Simulation summary

At the r2SCAN+rVV10 level, La3RuBi (space group P63/mmc) shows a quadrupole coupling size (Ru) of 147 MHz, a highest NQR line (Ru) of 44.1 MHz, a field gradient Vzz (Bi) of -8.01 ×10²¹ V/m², a field gradient's asymmetry (Bi) of 0.00, a quadrupole coupling size (Bi) of 81.8 MHz and a highest NQR line (Bi) of 13.6 MHz. According to r2SCAN+rVV10, Ca3SnTe4 (space group Cmmm, orthorhombic) has a field gradient Vzz (Sn) of -0.85 ×10²¹ V/m² and a field gradient's asymmetry (Sn) of 0.41. According to r²SCAN, MgRhTeO6 (space group P-31c) has a volume of 11 Å³/atom. At the r²SCAN level, YScSn (space group I4/mmm) shows a net moment of 0.3 μB/atom. According to r2SCAN+rVV10 shifted to the HSE06 gap, C4H12Cu3N20 (space group P-1, triclinic) has a computed onset above band gap of 0.14 eV, an onset of direct absorption at 10 per μm of 2.85 eV, a direct absorption at 589 nm of 0.00 per μm and an efficiency of an ideal solar cell 0.5 μm thick by direct absorption of 10.6 %. According to r²SCAN, CuZn7 (space group P-6m2, hexagonal) has an interband ε2 (3 eV) of 18 and an interband ε2 (5 eV) of 3.4. According to HSE06, K3Ac3NpO8 (space group R-3m, rhombohedral) has a computed least direct gap of 2.91 eV. According to r²SCAN, Ca4Cu3Ag (space group Pmm2) has a unscreened plasma energy of free electrons of 4.74 eV, a least unscreened plasma energy over polarisations of 3.74 eV, a lowest plasmon of 8.73 eV, a plasmonic quality −ε1/ε2 at 633 nm of 0.74, a sunlight absorbed by an opaque piece of 31 % and a daylight through a 10 nm film of 42 %. At the r²SCAN level, SrRhAs (space group I41md, tetragonal) shows a nearest neighbours (Rh–As) of 2.41 Å and a nearest neighbours (Sr–Rh) of 3.17 Å. At the r²SCAN level, Sc6RhZn5 (space group Cmmm, orthorhombic) shows a mean Bader charge (Sc) of 1.47 e, a mean Bader charge (Rh) of -2.19 e and a mean Bader charge (Zn) of -1.33 e. According to r²SCAN, WNiPt2 (space group Pmmm, orthorhombic) has a states at the Fermi level per eV per atom of its element (W 5d) of 0.93, a states at the Fermi level per eV per atom of its element (Ni 3d) of 0.83 and a states at the Fermi level per eV per atom of its element (Pt 5d) of 0.36. According to r2SCAN shifted to the HSE06 gap, BeIn2S4 (space group I-42m, tetragonal) has an onset of direct absorption at 1 per μm of 2.80 eV, a computed onset above band gap of 0.05 eV, an onset of direct absorption at 10 per μm of 3.71 eV, a direct absorption at 589 nm of 0.00 per μm and an efficiency of an ideal solar cell 0.5 μm thick by direct absorption of 6.9 %.